Computed values

Formula; Symmetry; Theory; Top of the phonon spectrum by r2SCAN [cm⁻¹]; Most imaginary phonon (negative, or 0 if there is none) by r2SCAN [cm⁻¹]; Lowest optical phonon at Γ (negative if imaginary) by r2SCAN [cm⁻¹]; Mean frequency of Ge's vibrations by r2SCAN [cm⁻¹]; Root-mean-square displacement of Ge along one axis at 0 K by r2SCAN [Å]; Mean force constant of Ge by r2SCAN [N/m]
GeIr₂Se₂S; Pc; r²SCAN+rVV10, harmonic; 367; 0; 118; 218; 0.0346; 219